Simulation summary

| crystal | case | method | remark | result |
|---|---|---|---|---|
| dissociation of adsorbed HBr into Br* and H* on Mo(110) at a Br precoverage of 6.2 nm⁻² | 1.12 nm² cell | rev-vdW-DF2 | the saddle is mainly another motion than the bond's breaking | Br-H distance in the transition state (breaking bond) 1.47 Å; magnitude of the transition state's imaginary frequency (rigid slab) 238 cm-1; net Bader charge on the adsorbate in the transition state -0.01 e; zero-point correction to the forward barrier -0.03 eV |
| HBr* + O* → OH* + Br* on an Si-terminated Mo5Si3(110) slab | - | rev-vdW-DF2 | - | Br-H distance in the transition state (breaking bond) 1.61 Å; H-O distance in the transition state (forming bond) 1.34 Å; magnitude of the transition state's imaginary frequency (rigid slab) 344 cm-1; net Bader charge on the adsorbate in the transition state -1.36 e; zero-point correction to the forward barrier 0.00 eV |